{"compound": "Y4ZnGa3", "space_group": "Pmm2, no. 25", "system": "Sn at the Ga position (site 3 of 3), 1-in-12 replacement", "method": "MACE-MPA-0 (machine-learned potential)", "substitution energy [eV]": -0.22}
{"compound": "Pb8Cd2Te3SSe6", "space_group": "Pm", "method": "HSE06", "calculated band gap [eV]": 0.93}
{"compound": "ZrF4", "system": "neutral F vacancy in a sheet, 40-atom cell", "method": "HSEsol", "ionization energy [eV]": 3.73}
{"compound": "FeCoPt4Ni4", "space_group": "P4mm", "method": "PET-OMat-S (machine-learned potential)", "bulk modulus [GPa]": 194}
{"compound": "L12 TiRh3(111) slab", "system": "6.6 Å thick film", "method": "LDA", "calculated band gap [eV]": 0.00, "expt.": "bulk TiRh3 (Pm-3m): band gap 0 eV (a metal, no gap)"}
{"compound": "PbGe4O9", "space_group": "P-6c2, no. 188", "method": "PBEsol", "mean electron effective mass [m_e]": 0.75}
{"compound": "ordered Si0.5Ge0.25Sn0.25", "space_group": "Pmm2, no. 25", "system": "Bi at the Sn position (next to 2 Ge and 2 Sn), 1-in-8 replacement", "method": "r²SCAN", "lattice constant a [Å]": 4.053, "lattice constant b [Å]": 4.094, "lattice constant c [Å]": 11.67, "mean distance from the doped site to its 4 nearest neighbours [Å]": 2.793, "change in volume per atom [%]": 0.725}
{"compound": "CuSn2(110) slab", "space_group": "Fm-3m, no. 225", "system": "11.3 Å thick film", "method": "LDA", "work function [eV]": 4.60}
{"compound": "ordered Sn0.1Ge0.3Si0.6", "space_group": "I-4m2, no. 119", "system": "neutral Ge interstitial, 30-atom cell, chemical potentials of the pure elements", "method": "PBEsol", "formation energy [eV]": 2.91}
{"compound": "Nb3Mn8Si", "space_group": "P3m1, no. 156", "system": "neutral Mn monovacancy (next to 6 Mn), 36-atom host supercell", "method": "r²SCAN+rVV10", "remark": "doubtful", "density of states within about 0.4 eV of the Fermi level [states/eV per atom]": 0.849, "spin polarisation near the Fermi level [%]": -12.16, "net spin moment of the cell [μB]": 27.63, "largest spin moment on one atom [μB]": 3.061}
{"compound": "Cu2HgSnSe2Te2", "space_group": "C2, no. 5", "method": "HSE12s", "density of states within about 0.4 eV of the Fermi level [states/eV per atom]": 0.020}
{"compound": "AgNCO", "space_group": "P21/m, no. 11", "method": "HSE06+D3(BJ)", "calculated widest gap near the Fermi level [eV]": 4.470, "calculated gap between filled and empty levels [eV]": 4.470}